Q: What does PBEsol + Boltzmann transport with a constant mean free path give for sodium thallide [Cmcm] (r²SCAN geometry, cell setting with c < b < a) (remark: the same calculation in r2SCAN missed its lab check; a component's sign depends on the scattering that is assumed; so anisotropic that a polycrystal's value can lie far from the mean)?
A: The weak-field ordinary Hall coefficient at 295 K with the magnetic field along the a axis is 0.960 ×10⁻¹⁰ m³/C, the ordinary low-field Hall coefficient R_H for B ∥ b at 295 K (negative for electrons) is -5.51 ×10⁻¹⁰ m³/C, the ordinary part of the weak-field Hall coefficient at 295 K for H//c (R_H < 0 if electron-like) is 0.956 ×10⁻¹⁰ m³/C and the ordinary ⟨R_H⟩ (295 K, B → 0, orientation average) is -1.20 ×10⁻¹⁰ m³/C.

Q: What does PBEsol + Boltzmann transport with a constant mean free path give for Y3NiAl3Ge2 [P-62m] (r2SCAN structure) (remark: the same calculation in r2SCAN missed its lab check; a component's sign depends on the scattering that is assumed)?
A: The weak-field ordinary Hall coefficient at 295 K with the magnetic field along the a axis is 0.192 ×10⁻¹⁰ m³/C, the ordinary part of the weak-field Hall coefficient at 295 K for H//c (R_H < 0 if electron-like) is -0.959 ×10⁻¹⁰ m³/C and the ordinary ⟨R_H⟩ (295 K, B → 0, orientation average) is -0.192 ×10⁻¹⁰ m³/C.

Task: estimate the PBEsol + Boltzmann transport with a constant relaxation time result for Hf5GaSn3 [P6_3/mcm] (geometry optimized at the r²SCAN level) (remark: the same calculation in r2SCAN missed its lab check on Hall coefficients for a constant mean free path; so anisotropic that a polycrystal's value can lie far from the mean).
Answer: weak-field ordinary Hall coefficient at 295 K with the magnetic field along the a axis -0.125 ×10⁻¹⁰ m³/C, ordinary part of the weak-field Hall coefficient at 295 K for H//c (R_H < 0 if electron-like) 2.25 ×10⁻¹⁰ m³/C and ordinary ⟨R_H⟩ (295 K, B → 0, orientation average) 0.666 ×10⁻¹⁰ m³/C

Task: estimate the HSE06 + Boltzmann transport with a constant relaxation time result for Laves phase CsBi2 [Fd-3m] (geometry optimized at the r²SCAN level) (remark: the same calculation in r2SCAN missed its lab check on Hall coefficients for a constant mean free path; without dispersion, so weakly bound layers or chains may lie too far apart).
Answer: ordinary low-field Hall coefficient R_H at 295 K (negative for electrons) -0.559 ×10⁻¹⁰ m³/C

Task: estimate the r2SCAN + Boltzmann transport with a constant relaxation time result for Pd2PbBi [Cm] (structure optimized with r2SCAN, axes chosen so that b > a > c) (remark: this method missed its lab check on Hall coefficients for a constant mean free path; the mean Hall coefficient's sign depends on the scattering that is assumed).
Answer: ordinary ⟨R_H⟩ (295 K, B → 0, orientation average) -0.468 ×10⁻¹⁰ m³/C

Q: What does LAK + Boltzmann transport with a constant relaxation time give for LaPt4In [F-43m] (geometry optimized at the r²SCAN level) (remark: the same calculation in r2SCAN missed its lab check on Hall coefficients for a constant mean free path; the mean Hall coefficient's sign depends on the scattering that is assumed)?
A: The ordinary low-field Hall coefficient R_H at 295 K (negative for electrons) is 3.13 ×10⁻¹⁰ m³/C.

Q: What does PBEsol + Boltzmann transport with a constant mean free path give for SrGe2 [P-3m1] (r2SCAN structure) (remark: the same calculation in r2SCAN missed its lab check; the mean Hall coefficient's sign depends on the scattering that is assumed; so anisotropic that a polycrystal's value can lie far from the mean)?
A: The weak-field ordinary Hall coefficient at 295 K with the magnetic field along the a axis is -18.8 ×10⁻¹⁰ m³/C, the ordinary part of the weak-field Hall coefficient at 295 K for H//c (R_H < 0 if electron-like) is -12.8 ×10⁻¹⁰ m³/C and the ordinary ⟨R_H⟩ (295 K, B → 0, orientation average) is -16.8 ×10⁻¹⁰ m³/C.

Q: What does LAK + Boltzmann transport with a constant relaxation time give for L12 TiIr3 [Pm-3m] (r2SCAN structure) (remark: the same calculation in r2SCAN missed its lab check on Hall coefficients for a constant mean free path)?
A: The ordinary low-field Hall coefficient R_H at 295 K (negative for electrons) is 2.00 ×10⁻¹⁰ m³/C.

Task: estimate the r2SCAN + SOC + Boltzmann transport with a constant relaxation time result for YAuGe [P6_3mc] (geometry optimized at the r²SCAN level) (remark: the same calculation in r2SCAN missed its lab check on Hall coefficients for a constant mean free path; the mean Hall coefficient's sign depends on the scattering that is assumed; so anisotropic that a polycrystal's value can lie far from the mean).
Answer: weak-field ordinary Hall coefficient at 295 K with the magnetic field along the a axis 171 ×10⁻¹⁰ m³/C, ordinary part of the weak-field Hall coefficient at 295 K for H//c (R_H < 0 if electron-like) 219 ×10⁻¹⁰ m³/C and ordinary ⟨R_H⟩ (295 K, B → 0, orientation average) 187 ×10⁻¹⁰ m³/C

Task: estimate the PBEsol + Boltzmann transport with a constant relaxation time result for SrPdGa3 [Cmcm] (structure optimized with r2SCAN, axes chosen so that b > a > c) (remark: the same calculation in r2SCAN missed its lab check on Hall coefficients for a constant mean free path; a component's sign depends on the scattering that is assumed).
Answer: weak-field ordinary Hall coefficient at 295 K with the magnetic field along the a axis 1.97 ×10⁻¹⁰ m³/C, ordinary low-field Hall coefficient R_H for B ∥ b at 295 K (negative for electrons) -2.41 ×10⁻¹⁰ m³/C, ordinary part of the weak-field Hall coefficient at 295 K for H//c (R_H < 0 if electron-like) -0.699 ×10⁻¹⁰ m³/C and ordinary ⟨R_H⟩ (295 K, B → 0, orientation average) -0.381 ×10⁻¹⁰ m³/C

Q: What does LAK + Boltzmann transport with a constant relaxation time give for vasilite (Pd16S7) (geometry optimized at the r²SCAN level) (remark: the same calculation in r2SCAN missed its lab check on Hall coefficients for a constant mean free path)?
A: The ordinary low-field Hall coefficient R_H at 295 K (negative for electrons) is 11.0 ×10⁻¹⁰ m³/C.

Task: estimate the RPBE + Boltzmann transport with electron-phonon scattering result for CsCl-type osmium monosilicide (remark: the same calculation in r2SCAN missed its lab check on Hall coefficients for a constant mean free path).
Answer: ordinary low-field Hall coefficient R_H at 295 K (negative for electrons) 1.96 ×10⁻¹⁰ m³/C and phonon-limited μ_H(295 K) 40 cm² V⁻¹ s⁻¹

Q: What does LAK + Boltzmann transport with a constant mean free path give for LaPd2In [P6_3/mmc] (geometry optimized at the r²SCAN level) (remark: the same calculation in r2SCAN missed its lab check)?
A: The weak-field ordinary Hall coefficient at 295 K with the magnetic field along the a axis is -2.98 ×10⁻¹⁰ m³/C, the ordinary part of the weak-field Hall coefficient at 295 K for H//c (R_H < 0 if electron-like) is -2.13 ×10⁻¹⁰ m³/C and the ordinary ⟨R_H⟩ (295 K, B → 0, orientation average) is -2.69 ×10⁻¹⁰ m³/C.

Task: estimate the r2SCAN + SOC + Boltzmann transport with a constant relaxation time result for LaIrIn2 [Cmcm] (r²SCAN meta-GGA geometry, axes labelled b, c, a from longest to shortest) (remark: the same calculation in r2SCAN missed its lab check on Hall coefficients for a constant mean free path; the mean Hall coefficient's sign depends on the scattering that is assumed).
Answer: weak-field ordinary Hall coefficient at 295 K with the magnetic field along the a axis -4.41 ×10⁻¹⁰ m³/C, ordinary low-field Hall coefficient R_H for B ∥ b at 295 K (negative for electrons) 1.56 ×10⁻¹⁰ m³/C, ordinary part of the weak-field Hall coefficient at 295 K for H//c (R_H < 0 if electron-like) -0.161 ×10⁻¹⁰ m³/C and ordinary ⟨R_H⟩ (295 K, B → 0, orientation average) -1.00 ×10⁻¹⁰ m³/C

Task: estimate the LAK + Boltzmann transport with a constant relaxation time result for titanium diphosphide [Pnma] (r²SCAN meta-GGA geometry, axes labelled c, a, b from longest to shortest) (remark: the same calculation in r2SCAN missed its lab check on Hall coefficients for a constant mean free path; so anisotropic that a polycrystal's value can lie far from the mean).
Answer: weak-field ordinary Hall coefficient at 295 K with the magnetic field along the a axis 7.86 ×10⁻¹⁰ m³/C, ordinary low-field Hall coefficient R_H for B ∥ b at 295 K (negative for electrons) -21.3 ×10⁻¹⁰ m³/C, ordinary part of the weak-field Hall coefficient at 295 K for H//c (R_H < 0 if electron-like) -8.58 ×10⁻¹⁰ m³/C and ordinary ⟨R_H⟩ (295 K, B → 0, orientation average) -7.34 ×10⁻¹⁰ m³/C

Task: estimate the r2SCAN + SOC + Boltzmann transport with a constant relaxation time result for strontium [Im-3m] (geometry optimized at the r²SCAN level) (remark: the same calculation in r2SCAN missed its lab check on Hall coefficients for a constant mean free path).
Answer: ordinary low-field Hall coefficient R_H at 295 K (negative for electrons) 13.3 ×10⁻¹⁰ m³/C